Simulation summary

monoclinic gallium oxide, defect pair of gallium-site calcium and gallium-site iron (Ca$_{\mathrm{Ga}}$–Fe$_{\mathrm{Ga}}$), charge +1, spin 3/2, on the Ga site with 6 O at a mean 2.00 Å and the Ga site with 6 O at a mean 2.00 Å, about C1 symmetry, nucleus: O with 1 Fe at 1.91 Å and 3 Ga at 1.91 to 2.25 Å, 1.91 Å from the atom with the most spin; HSE06 (remark: the ground state is unsure); principal ¹⁷O hyperfine value (smallest in size): -6.84 MHz; principal ¹⁷O hyperfine value (middle in size): -8.25 MHz; principal ¹⁷O hyperfine value (largest in size): 9.67 MHz; core-polarization part of the isotropic ¹⁷O hyperfine coupling: -4.23 MHz
HfO$_{2}$ (hafnium oxide) (Pca2$_{1}$), defect pair of oxygen-site carbon and the hydrogen interstitial (C$_{\mathrm{O}}$–H$_{\mathrm{i}}$), charge 0, spin 1/2, on the O site with 3 Hf at a mean 2.10 Å, about C1 symmetry, nucleus: O with 3 Hf at 2.04 to 2.19 Å, 2.62 Å from the atom with the most spin; HSE06 (remark: this charge is never the stable one; the electron may be partly the host's own); principal ¹⁷O hyperfine value (smallest in size): -12.2 MHz; principal ¹⁷O hyperfine value (middle in size): -12.5 MHz; principal ¹⁷O hyperfine value (largest in size): -39.4 MHz; core-polarization part of the isotropic ¹⁷O hyperfine coupling: 7.37 MHz
periclase (magnesium oxide), defect pair of oxygen-site fluorine and a magnesium monovacancy (F$_{\mathrm{O}}$–V$_{\mathrm{Mg}}$), charge +2, spin 3/2, about C2v symmetry, nucleus: O with 5 Mg at 2.13 to 2.25 Å, 2.96 Å from the atom with the most spin; HSE06 (remark: HSE06, which gave the structure, may spread the hole too far); principal ¹⁷O hyperfine value (smallest in size): 20.5 MHz; principal ¹⁷O hyperfine value (middle in size): 22.9 MHz; principal ¹⁷O hyperfine value (largest in size): -88.6 MHz; core-polarization part of the isotropic ¹⁷O hyperfine coupling: 31.7 MHz
C-type yttrium oxide, defect pair of yttrium-site aluminum and an oxygen monovacancy (Al$_{\mathrm{Y}}$–V$_{\mathrm{O}}$), charge -1, spin 1/2, on the Y site with 6 O at a mean 2.28 Å, about C1 symmetry, nucleus: O with 4 Y at 2.25 to 2.34 Å, 4.35 Å from the atom with the most spin; HSE06; principal ¹⁷O hyperfine value (smallest in size): -5.58 MHz; principal ¹⁷O hyperfine value (middle in size): -5.78 MHz; principal ¹⁷O hyperfine value (largest in size): -9.73 MHz; core-polarization part of the isotropic ¹⁷O hyperfine coupling: 0.85 MHz
α-quartz silica, silicon-site osmium (Os$_{\mathrm{Si}}$), charge -1, spin 3/2, about C2 symmetry, nucleus: O with 2 Si at 1.61 Å, 4.44 Å from the atom with the most spin, mean of 2 alike; HSE06; principal ¹⁷O hyperfine value (smallest in size): -0.11 MHz; principal ¹⁷O hyperfine value (middle in size): -0.13 MHz; principal ¹⁷O hyperfine value (largest in size): -0.57 MHz; core-polarization part of the isotropic ¹⁷O hyperfine coupling: 0.03 MHz
sinoite (disilicon dinitride oxide), silicon-site cobalt (Co$_{\mathrm{Si}}$), charge 0, spin 5/2, about C1 symmetry, nucleus: O with 1 Si at 1.60 Å and 1 Co at 1.78 Å, 1.78 Å from the atom with the most spin; HSE06; principal ¹⁷O hyperfine value (smallest in size): -15.3 MHz; principal ¹⁷O hyperfine value (middle in size): -19.9 MHz; principal ¹⁷O hyperfine value (largest in size): -25.0 MHz; core-polarization part of the isotropic ¹⁷O hyperfine coupling: 7.48 MHz
ordered Hf$_{0.5}$Zr$_{0.5}$O$_{2}$ (Pc), defect pair of oxygen-site nitrogen and hafnium-site scandium (N$_{\mathrm{O}}$–Sc$_{\mathrm{Hf}}$), polar orthorhombic phase, Hf and Zr in alternate (001) planes, charge +1, spin 1/2, on the O site with 2 Hf and 1 Zr at a mean 2.11 Å, about C1 symmetry, nucleus: O with 2 Hf at 2.12 to 2.29 Å and 2 Zr at 2.16 to 2.19 Å, 2.52 Å from the atom with the most spin; HSE06; principal ¹⁷O hyperfine value (smallest in size): -3.23 MHz; principal ¹⁷O hyperfine value (middle in size): -3.32 MHz; principal ¹⁷O hyperfine value (largest in size): -11.5 MHz; core-polarization part of the isotropic ¹⁷O hyperfine coupling: 1.88 MHz
HfSiO$_{4}$ (hafnium silicate) (I4$_{1}$/amd), defect pair of silicon-site aluminum and the hydrogen interstitial (Al$_{\mathrm{Si}}$–H$_{\mathrm{i}}$), charge -1, spin 1/2, about C1 symmetry, nucleus: O with 1 Si at 1.64 Å and 2 Hf at 2.10 to 2.32 Å, 1.92 Å from the atom with the most spin; HSE06 (remark: this charge is never the stable one); principal ¹⁷O hyperfine value (smallest in size): -36.1 MHz; principal ¹⁷O hyperfine value (middle in size): -36.8 MHz; principal ¹⁷O hyperfine value (largest in size): -98.7 MHz; core-polarization part of the isotropic ¹⁷O hyperfine coupling: 16.7 MHz
monoclinic ZrO2 (P21/c), Ti on Zr's site next to a vacancy of O, charge +1, spin 1/2, on the O site with 3 Zr at a mean 2.09 Å, about C1 symmetry, nucleus: O with 2 Zr at 2.00 to 2.12 Å and 1 Ti at 2.11 Å, 2.11 Å from the atom with the most spin; HSE06; principal ¹⁷O hyperfine value (smallest in size): -0.67 MHz; principal ¹⁷O hyperfine value (middle in size): 4.43 MHz; principal ¹⁷O hyperfine value (largest in size): 6.96 MHz; core-polarization part of the isotropic ¹⁷O hyperfine coupling: -0.79 MHz
alpha-Al2O3 (R-3c), Cl on O's site next to Y on Al's site, charge +2, spin 1/2, about C1 symmetry, nucleus: O with 3 Al at 1.86 to 1.94 Å and 1 Y at 2.09 Å, 2.2 Å from the atom with the most spin; HSE06; principal ¹⁷O hyperfine value (smallest in size): -20.4 MHz; principal ¹⁷O hyperfine value (middle in size): -20.8 MHz; principal ¹⁷O hyperfine value (largest in size): -115 MHz; core-polarization part of the isotropic ¹⁷O hyperfine coupling: 25.8 MHz
bixbyite indium oxide, defect pair of indium-site zirconium and the oxygen self-interstitial (Zr$_{\mathrm{In}}$–O$_{\mathrm{i}}$), charge 0, spin 1/2, on the In site with 6 O at a mean 2.19 Å, about C1 symmetry, nucleus: O with 1 Zr at 2.01 Å, 1 O at 2.09 Å and 1 In at 2.10 Å, part of the defect and with the most spin; HSE06 (remark: this charge is never the stable one); principal ¹⁷O hyperfine value (smallest in size): 43.8 MHz; principal ¹⁷O hyperfine value (middle in size): 44.2 MHz; principal ¹⁷O hyperfine value (largest in size): -232 MHz; core-polarization part of the isotropic ¹⁷O hyperfine coupling: 80.3 MHz
rutile (titanium dioxide), titanium-site osmium (Os$_{\mathrm{Ti}}$), charge +3, spin 1/2, about D2h symmetry, nucleus: O with 1 Os at 1.84 Å and 2 Ti at 2.14 to 2.15 Å, 1.84 Å from the atom with the most spin, mean of 2 alike; HSE06; principal ¹⁷O hyperfine value (smallest in size): 0.86 MHz; principal ¹⁷O hyperfine value (middle in size): -1.76 MHz; principal ¹⁷O hyperfine value (largest in size): 6.32 MHz; core-polarization part of the isotropic ¹⁷O hyperfine coupling: -3.34 MHz
rutile tin dioxide, tin-site calcium (Ca$_{\mathrm{Sn}}$), charge +1, spin 3/2, about Cs symmetry, nucleus: O with 2 Sn at 2.13 to 2.14 Å and 1 Ca at 2.32 Å, with the most spin, mean of 3 alike; HSE06 (remark: the ground state is unsure); principal ¹⁷O hyperfine value (smallest in size): 26.7 MHz; principal ¹⁷O hyperfine value (middle in size): 27.8 MHz; principal ¹⁷O hyperfine value (largest in size): -103 MHz; core-polarization part of the isotropic ¹⁷O hyperfine coupling: 36.9 MHz
zircon-type ZrSiO$_{4}$, defect pair of zirconium-site lanthanum and an oxygen monovacancy (La$_{\mathrm{Zr}}$–V$_{\mathrm{O}}$), charge -2, spin 1/2, about Cs symmetry, nucleus: O with 1 Si at 1.60 Å, 1 Zr at 2.15 Å and 1 La at 2.39 Å, 2.15 Å from the atom with the most spin; HSE06; principal ¹⁷O hyperfine value (smallest in size): 3.35 MHz; principal ¹⁷O hyperfine value (middle in size): 8.47 MHz; principal ¹⁷O hyperfine value (largest in size): 8.50 MHz; core-polarization part of the isotropic ¹⁷O hyperfine coupling: -0.15 MHz
hexagonal lanthanum oxide, defect pair of lanthanum-site germanium and the oxygen self-interstitial (Ge$_{\mathrm{La}}$–O$_{\mathrm{i}}$), charge +2, spin 1/2, about C1 symmetry, nucleus: O with 1 O at 1.32 Å and 5 La at 2.61 to 3.20 Å, 1.32 Å from the atom with the most spin; HSE06; principal ¹⁷O hyperfine value (smallest in size): 30.3 MHz; principal ¹⁷O hyperfine value (middle in size): 34.2 MHz; principal ¹⁷O hyperfine value (largest in size): -165 MHz; core-polarization part of the isotropic ¹⁷O hyperfine coupling: 53.3 MHz
tetragonal strontium titanate (I4/mcm), titanium-site mercury (Hg$_{\mathrm{Ti}}$), charge -1, spin 1/2, about C1 symmetry, nucleus: O with 1 Ti at 1.87 Å, 1 Hg at 2.12 Å and 3 Sr at 2.54 to 3.04 Å, 2.12 Å from the atom with the most spin, mean of 2 alike; HSE06 (remark: this charge is never the stable one; some of the distortion may be the host's own); principal ¹⁷O hyperfine value (smallest in size): -31.9 MHz; principal ¹⁷O hyperfine value (middle in size): -32.0 MHz; principal ¹⁷O hyperfine value (largest in size): -105 MHz; core-polarization part of the isotropic ¹⁷O hyperfine coupling: 20.7 MHz